Computed values

crystal, system, theory, remark, nuclear quadrupole coupling constant C_Q of ¹⁷O [MHz]
underdense amorphous InGaZnO₄ of density 5.24 g/cm³, "O atom (bonded to 2 In, 1 Ga and 1 Zn; 3.17 Å from the defect) (the lower in coupling of 2 such) at an O vacancy (charge +2; the missing O was bonded to 2 Ga and 1 Zn; nearest metals Zn at 2.3 Å, Ga at 2.5 Å, Ga at 2.7 Å, In at 3.3 Å and Ga at 3.8 Å)", HSE06 on r2SCAN geometries, such values missed their lab check; a learned potential made the glass; includes a lasting rearrangement of the glass, -3.36